Computed values

PBE run on Sc2BC2 [I4/mmm] finished: shear modulus of elasticity = 72 GPa, modulus of elasticity = 183 GPa
r2SCAN run on La4Pt11Au3 [R-3m] finished: density ρ = 15.49 g/cc, energy relative to competing phases = 22 meV/atom, energy of cohesion = 5.81 eV/atom, total DOS at the Fermi energy = 0.63 per eV per atom